| compound | symmetry | case | method | remark | formation energy with Fermi level in mid gap [eV] |
|---|---|---|---|---|---|
| HfSiO4 | I41/amd | W on Hf's site, in the growth that favours it most, with chemical potentials relative to the elements of -0.04 eV for W and -5.38 eV for Hf | r2SCAN with HSE06 band edges | not checked against measurements | 1.70 |